La2Cu2GeZn (P-6m2) by PBEsol -> cell volume per atom 21.3 Å^3/atom
Ti4PAsBi2 (P2/m) by r2SCAN -> cell volume per atom 19.6 Å^3/atom